Calculations on orthorhombic ordered Mg₀.₅Cd₀.₅ [Pmma, No. 51] (spin-orbit: if heavy) with r2SCAN yield a phonon-limited resistivity at 300 K along the best direction in r2SCAN, with any correction for spin-orbit coupling of 5.39 μΩ cm, a ratio of the highest to the lowest resistivity by direction in r2SCAN, with any correction for spin-orbit coupling of 1.46, a phonon-limited resistivity at 77 K by Ziman's formula in r2SCAN, with any correction for spin-orbit coupling of 1.20 μΩ cm, a rise of the phonon-limited resistivity with temperature at 300 K in r2SCAN, with any correction for spin-orbit coupling of 0.353 % per K, a Drude lifetime of the electrons at 300 K in r2SCAN, with any correction for spin-orbit coupling of 16.2 fs and a plasma energy in r2SCAN, with any correction for spin-orbit coupling of 6.84 eV.

With r2SCAN, we obtain for monoclinic In6 Mg5 [C2/m, No. 12] a phonon-limited resistivity at 300 K along the best direction in r2SCAN, with any correction for spin-orbit coupling of 7.46 μΩ cm.

With r2SCAN, we obtain for Li3Pd4Be16Al [R3m] a phonon-limited resistivity at 300 K along the best direction in r2SCAN, with any correction for spin-orbit coupling of 17.55 μΩ cm.

Calculations on trigonal B1 Be12 C5 [P-3m1, No. 164] (spin-orbit: if heavy) with r2SCAN yield a phonon-limited resistivity at 300 K along the best direction in r2SCAN, with any correction for spin-orbit coupling of 21.67 μΩ cm, a ratio of the highest to the lowest resistivity by direction in r2SCAN, with any correction for spin-orbit coupling of 1.31, a phonon-limited resistivity at 77 K by Ziman's formula in r2SCAN, with any correction for spin-orbit coupling of 0.29 μΩ cm, a rise of the phonon-limited resistivity with temperature at 300 K in r2SCAN, with any correction for spin-orbit coupling of 0.641 % per K, a Drude lifetime of the electrons at 300 K in r2SCAN, with any correction for spin-orbit coupling of 24.9 fs and a plasma energy in r2SCAN, with any correction for spin-orbit coupling of 2.89 eV.

With r2SCAN, we obtain for Mo2NiP3 [P63/mmc] (spin-orbit: if heavy) a phonon-limited resistivity at 300 K along the best direction in r2SCAN, with any correction for spin-orbit coupling of 16.01 μΩ cm, a ratio of the highest to the lowest resistivity by direction in r2SCAN, with any correction for spin-orbit coupling of 4.55, a phonon-limited resistivity at 77 K by Ziman's formula of 2.35 μΩ cm, a rise of the phonon-limited resistivity with temperature at 300 K in r2SCAN, with any correction for spin-orbit coupling of 0.393 % per K, a Drude lifetime of the electrons at 300 K in r2SCAN, with any correction for spin-orbit coupling of 17.7 fs and a plasma energy in r2SCAN, with any correction for spin-orbit coupling of 3.58 eV.

With r2SCAN, we obtain for Ti3AlN [Cmcm] (spin-orbit: if heavy) a phonon-limited resistivity at 300 K along the best direction in r2SCAN, with any correction for spin-orbit coupling of 14.68 μΩ cm, a ratio of the highest to the lowest resistivity by direction in r2SCAN, with any correction for spin-orbit coupling of 6.64, a phonon-limited resistivity at 77 K by Ziman's formula of 2.46 μΩ cm, a rise of the phonon-limited resistivity with temperature at 300 K in r2SCAN, with any correction for spin-orbit coupling of 0.420 % per K, a Drude lifetime of the electrons at 300 K in r2SCAN, with any correction for spin-orbit coupling of 13.0 fs and a plasma energy in r2SCAN, with any correction for spin-orbit coupling of 3.53 eV.

Calculations on orthorhombic Ca1 Cu2 Ga1 [Pna2₁, No. 33] with r2SCAN yield a phonon-limited resistivity at 300 K along the best direction in r2SCAN, with any correction for spin-orbit coupling of 13.95 μΩ cm.

Calculations on rhombohedral Al3 B10 Mg3 O1 [R3m, No. 160] (spin-orbit: if heavy) with r2SCAN yield a phonon-limited resistivity at 300 K along the best direction in r2SCAN, with any correction for spin-orbit coupling of 2.79 μΩ cm, a ratio of the highest to the lowest resistivity by direction in r2SCAN, with any correction for spin-orbit coupling of 290.59, a phonon-limited resistivity at 77 K by Ziman's formula of 0.11 μΩ cm, a rise of the phonon-limited resistivity with temperature at 300 K in r2SCAN, with any correction for spin-orbit coupling of 0.622 % per K, a Drude lifetime of the electrons at 300 K in r2SCAN, with any correction for spin-orbit coupling of 49.3 fs and a plasma energy in r2SCAN, with any correction for spin-orbit coupling of 4.87 eV.

With r2SCAN, we obtain for trigonal Mg4 N1 Sc2 [P-3m1, No. 164] (spin-orbit: if heavy) a phonon-limited resistivity at 300 K along the best direction in r2SCAN, with any correction for spin-orbit coupling of 10.76 μΩ cm, a ratio of the highest to the lowest resistivity by direction in r2SCAN, with any correction for spin-orbit coupling of 5.63, a phonon-limited resistivity at 77 K by Ziman's formula in r2SCAN, with any correction for spin-orbit coupling of 1.40 μΩ cm, a rise of the phonon-limited resistivity with temperature at 300 K in r2SCAN, with any correction for spin-orbit coupling of 0.407 % per K, a Drude lifetime of the electrons at 300 K in r2SCAN, with any correction for spin-orbit coupling of 16.9 fs and a plasma energy in r2SCAN, with any correction for spin-orbit coupling of 4.42 eV.

Calculations on Mn5Si3-type Zr₅Si₃ with r2SCAN yield a phonon-limited resistivity at 300 K along the best direction in r2SCAN, with any correction for spin-orbit coupling of 25.52 μΩ cm.

Calculations on rhombohedral B4 Mg1 N2 Sc2 Ti1 [R-3m, No. 166] (spin-orbit: if heavy) with r2SCAN yield a phonon-limited resistivity at 300 K along the best direction in r2SCAN, with any correction for spin-orbit coupling of 7.61 μΩ cm, a ratio of the highest to the lowest resistivity by direction in r2SCAN, with any correction for spin-orbit coupling of 17.40, a phonon-limited resistivity at 77 K by Ziman's formula in r2SCAN, with any correction for spin-orbit coupling of 0.27 μΩ cm, a rise of the phonon-limited resistivity with temperature at 300 K of 0.576 % per K, a Drude lifetime of the electrons at 300 K in r2SCAN, with any correction for spin-orbit coupling of 48.7 fs and a plasma energy in r2SCAN, with any correction for spin-orbit coupling of 3.01 eV.

With r2SCAN, we obtain for rhombohedral C2 Li1 O2 Ti3 [R-3m, No. 166] (spin-orbit: if heavy) a phonon-limited resistivity at 300 K along the best direction in r2SCAN, with any correction for spin-orbit coupling of 11.17 μΩ cm, a ratio of the highest to the lowest resistivity by direction in r2SCAN, with any correction for spin-orbit coupling of 73.14, a phonon-limited resistivity at 77 K by Ziman's formula in r2SCAN, with any correction for spin-orbit coupling of 0.66 μΩ cm, a rise of the phonon-limited resistivity with temperature at 300 K of 0.514 % per K, a Drude lifetime of the electrons at 300 K in r2SCAN, with any correction for spin-orbit coupling of 19.2 fs and a plasma energy in r2SCAN, with any correction for spin-orbit coupling of 3.91 eV.

Calculations on cubic Ca3 Pd4 Y1 [Im-3m, No. 229] (spin-orbit: if heavy) with r2SCAN yield a phonon-limited resistivity at 300 K along the best direction in r2SCAN, with any correction for spin-orbit coupling of 8.45 μΩ cm, a ratio of the highest to the lowest resistivity by direction in r2SCAN, with any correction for spin-orbit coupling of 1.00, a phonon-limited resistivity at 77 K by Ziman's formula in r2SCAN, with any correction for spin-orbit coupling of 1.79 μΩ cm, a rise of the phonon-limited resistivity with temperature at 300 K in r2SCAN, with any correction for spin-orbit coupling of 0.344 % per K, a Drude lifetime of the electrons at 300 K of 26.2 fs and a plasma energy in r2SCAN of 4.70 eV.

With r2SCAN, we obtain for tetragonal N2 Sc1 Zr1 [P4/mmm, No. 123] (spin-orbit: if heavy) a phonon-limited resistivity at 300 K along the best direction in r2SCAN, with any correction for spin-orbit coupling of 10.12 μΩ cm, a ratio of the highest to the lowest resistivity by direction in r2SCAN, with any correction for spin-orbit coupling of 1.09, a phonon-limited resistivity at 77 K by Ziman's formula in r2SCAN, with any correction for spin-orbit coupling of 0.56 μΩ cm, a rise of the phonon-limited resistivity with temperature at 300 K in r2SCAN, with any correction for spin-orbit coupling of 0.482 % per K, a Drude lifetime of the electrons at 300 K in r2SCAN, with any correction for spin-orbit coupling of 10.3 fs and a plasma energy in r2SCAN, with any correction for spin-orbit coupling of 6.65 eV.

With r2SCAN, we obtain for Ag2Al7 [P-31m] a phonon-limited resistivity at 300 K along the best direction in r2SCAN, with any correction for spin-orbit coupling of 6.51 μΩ cm and a thermal conductivity of the electrons at 300 K of 110 W/(m K).

Calculations on tetragonal In2 P1 S1 [P4/mmm, No. 123] (spin-orbit: if heavy) with r2SCAN yield a phonon-limited resistivity at 300 K along the best direction in r2SCAN, with any correction for spin-orbit coupling of 12.45 μΩ cm, a ratio of the highest to the lowest resistivity by direction in r2SCAN, with any correction for spin-orbit coupling of 1.15, a phonon-limited resistivity at 77 K by Ziman's formula in r2SCAN, with any correction for spin-orbit coupling of 1.68 μΩ cm, a rise of the phonon-limited resistivity with temperature at 300 K in r2SCAN, with any correction for spin-orbit coupling of 0.374 % per K, a Drude lifetime of the electrons at 300 K in r2SCAN, with any correction for spin-orbit coupling of 9.8 fs and a plasma energy in r2SCAN, with any correction for spin-orbit coupling of 6.04 eV.

Calculations on CaGaC3 [R-3m] (spin-orbit: if heavy) with r2SCAN yield a phonon-limited resistivity at 300 K along the best direction in r2SCAN, with any correction for spin-orbit coupling of 8.15 μΩ cm, a ratio of the highest to the lowest resistivity by direction in r2SCAN, with any correction for spin-orbit coupling of 11.59, a phonon-limited resistivity at 77 K by Ziman's formula in r2SCAN, with any correction for spin-orbit coupling of 1.52 μΩ cm, a rise of the phonon-limited resistivity with temperature at 300 K in r2SCAN, with any correction for spin-orbit coupling of 0.448 % per K, a Drude lifetime of the electrons at 300 K in r2SCAN, with any correction for spin-orbit coupling of 27.6 fs and a plasma energy in r2SCAN, with any correction for spin-orbit coupling of 3.89 eV.

With r2SCAN, we obtain for orthorhombic Ag4 Ba1 Mg1 [Cmmm, No. 65] (spin-orbit: if heavy) a phonon-limited resistivity at 300 K along the best direction in r2SCAN, with any correction for spin-orbit coupling of 9.26 μΩ cm, a ratio of the highest to the lowest resistivity by direction in r2SCAN, with any correction for spin-orbit coupling of 3.36, a phonon-limited resistivity at 77 K by Ziman's formula in r2SCAN, with any correction for spin-orbit coupling of 3.57 μΩ cm, a rise of the phonon-limited resistivity with temperature at 300 K in r2SCAN, with any correction for spin-orbit coupling of 0.344 % per K, a Drude lifetime of the electrons at 300 K in r2SCAN, with any correction for spin-orbit coupling of 10.6 fs and a plasma energy in r2SCAN, with any correction for spin-orbit coupling of 5.25 eV.

Calculations on LiYAlB6 [Pmma] (spin-orbit: if heavy) with r2SCAN yield a phonon-limited resistivity at 300 K along the best direction in r2SCAN, with any correction for spin-orbit coupling of 5.44 μΩ cm, a ratio of the highest to the lowest resistivity by direction in r2SCAN, with any correction for spin-orbit coupling of 4.39, a phonon-limited resistivity at 77 K by Ziman's formula in r2SCAN, with any correction for spin-orbit coupling of 0.40 μΩ cm, a rise of the phonon-limited resistivity with temperature at 300 K of 0.575 % per K, a Drude lifetime of the electrons at 300 K in r2SCAN, with any correction for spin-orbit coupling of 22.9 fs and a plasma energy in r2SCAN, with any correction for spin-orbit coupling of 4.45 eV.

Calculations on orthorhombic Al2 Cu1 [Cmce, No. 64] with r2SCAN yield a phonon-limited resistivity at 300 K along the best direction in r2SCAN, with any correction for spin-orbit coupling of 8.77 μΩ cm.

With r2SCAN, we obtain for tetragonal Al1 Mg3 Rh4 [I4₁/amd, No. 141] a phonon-limited resistivity at 300 K along the best direction in r2SCAN, with any correction for spin-orbit coupling of 5.26 μΩ cm.

With r2SCAN, we obtain for Ni3Ge [P63/mmc] (spin-orbit: if heavy) a phonon-limited resistivity at 300 K along the best direction in r2SCAN, with any correction for spin-orbit coupling of 7.15 μΩ cm, a ratio of the highest to the lowest resistivity by direction in r2SCAN, with any correction for spin-orbit coupling of 3.09, a phonon-limited resistivity at 77 K by Ziman's formula in r2SCAN, with any correction for spin-orbit coupling of 1.84 μΩ cm, a rise of the phonon-limited resistivity with temperature at 300 K in r2SCAN, with any correction for spin-orbit coupling of 0.369 % per K, a Drude lifetime of the electrons at 300 K of 21.3 fs and a plasma energy in r2SCAN of 4.20 eV.

With r2SCAN, we obtain for tetragonal Al6 Sc1 Y1 [P4/mmm, No. 123] (spin-orbit: if heavy) a phonon-limited resistivity at 300 K along the best direction in r2SCAN, with any correction for spin-orbit coupling of 7.64 μΩ cm, a ratio of the highest to the lowest resistivity by direction in r2SCAN, with any correction for spin-orbit coupling of 1.04, a phonon-limited resistivity at 77 K by Ziman's formula in r2SCAN, with any correction for spin-orbit coupling of 0.69 μΩ cm, a rise of the phonon-limited resistivity with temperature at 300 K in r2SCAN, with any correction for spin-orbit coupling of 0.398 % per K, a Drude lifetime of the electrons at 300 K in r2SCAN, with any correction for spin-orbit coupling of 18.7 fs and a plasma energy in r2SCAN, with any correction for spin-orbit coupling of 5.82 eV.

With r2SCAN, we obtain for hexagonal Ni3 Si2 Zn1 [P6/mmm, No. 191] (spin-orbit: if heavy) a phonon-limited resistivity at 300 K along the best direction in r2SCAN, with any correction for spin-orbit coupling of 7.02 μΩ cm, a ratio of the highest to the lowest resistivity by direction in r2SCAN, with any correction for spin-orbit coupling of 5.78, a phonon-limited resistivity at 77 K by Ziman's formula of 2.25 μΩ cm, a rise of the phonon-limited resistivity with temperature at 300 K in r2SCAN, with any correction for spin-orbit coupling of 0.372 % per K, a Drude lifetime of the electrons at 300 K in r2SCAN, with any correction for spin-orbit coupling of 10.9 fs and a plasma energy in r2SCAN, with any correction for spin-orbit coupling of 5.36 eV.

With r2SCAN, we obtain for hexagonal Al1 B2 [P6/mmm, No. 191] (spin-orbit: if heavy) a phonon-limited resistivity at 300 K along the best direction in r2SCAN, with any correction for spin-orbit coupling of 3.53 μΩ cm, a ratio of the highest to the lowest resistivity by direction in r2SCAN, with any correction for spin-orbit coupling of 1.19, a phonon-limited resistivity at 77 K by Ziman's formula in r2SCAN, with any correction for spin-orbit coupling of 0.11 μΩ cm, a rise of the phonon-limited resistivity with temperature at 300 K in r2SCAN, with any correction for spin-orbit coupling of 0.551 % per K, a Drude lifetime of the electrons at 300 K in r2SCAN, with any correction for spin-orbit coupling of 14.6 fs and a plasma energy in r2SCAN, with any correction for spin-orbit coupling of 9.19 eV.

With r2SCAN, we obtain for hexagonal C1 Ga2 Mo2 [P6₃/mmc, No. 194] a phonon-limited resistivity at 300 K along the best direction in r2SCAN, with any correction for spin-orbit coupling of 19.38 μΩ cm.

With r2SCAN, we obtain for tetragonal Al1 Fe5 Si4 [P4/mmm, No. 123] a phonon-limited resistivity at 300 K along the best direction in r2SCAN, with any correction for spin-orbit coupling of 3.79 μΩ cm.

With r2SCAN, we obtain for tetragonal Ag2 Na4 O1 [I4/mmm, No. 139] (spin-orbit: if heavy) a phonon-limited resistivity at 300 K along the best direction in r2SCAN, with any correction for spin-orbit coupling of 8.46 μΩ cm, a ratio of the highest to the lowest resistivity by direction in r2SCAN, with any correction for spin-orbit coupling of 9.03, a phonon-limited resistivity at 77 K by Ziman's formula in r2SCAN, with any correction for spin-orbit coupling of 2.16 μΩ cm, a rise of the phonon-limited resistivity with temperature at 300 K in r2SCAN, with any correction for spin-orbit coupling of 0.358 % per K, a Drude lifetime of the electrons at 300 K of 31.8 fs and a plasma energy in r2SCAN of 3.58 eV.

Calculations on β-Nb₂C with r2SCAN yield a phonon-limited resistivity at 300 K along the best direction in r2SCAN, with any correction for spin-orbit coupling of 30.50 μΩ cm.

With r2SCAN, we obtain for YNbB4 [Pmmm] a phonon-limited resistivity at 300 K along the best direction in r2SCAN, with any correction for spin-orbit coupling of 13.96 μΩ cm.

With r2SCAN, we obtain for trigonal Mo2 V1 [P-3m1, No. 164] (spin-orbit: if heavy) a phonon-limited resistivity at 300 K along the best direction in r2SCAN, with any correction for spin-orbit coupling of 4.46 μΩ cm, a ratio of the highest to the lowest resistivity by direction in r2SCAN, with any correction for spin-orbit coupling of 1.31, a phonon-limited resistivity at 77 K by Ziman's formula in r2SCAN, with any correction for spin-orbit coupling of 0.48 μΩ cm, a rise of the phonon-limited resistivity with temperature at 300 K in r2SCAN, with any correction for spin-orbit coupling of 0.395 % per K, a Drude lifetime of the electrons at 300 K in r2SCAN, with any correction for spin-orbit coupling of 18.6 fs and a plasma energy in r2SCAN, with any correction for spin-orbit coupling of 7.05 eV.

With r2SCAN, we obtain for orthorhombic Al3 B2 Mo2 [Cmmm, No. 65] (spin-orbit: if heavy) a phonon-limited resistivity at 300 K along the best direction in r2SCAN, with any correction for spin-orbit coupling of 12.12 μΩ cm, a ratio of the highest to the lowest resistivity by direction in r2SCAN, with any correction for spin-orbit coupling of 5.46, a phonon-limited resistivity at 77 K by Ziman's formula in r2SCAN, with any correction for spin-orbit coupling of 1.75 μΩ cm, a rise of the phonon-limited resistivity with temperature at 300 K in r2SCAN, with any correction for spin-orbit coupling of 0.415 % per K, a Drude lifetime of the electrons at 300 K in r2SCAN, with any correction for spin-orbit coupling of 11.7 fs and a plasma energy in r2SCAN, with any correction for spin-orbit coupling of 4.90 eV.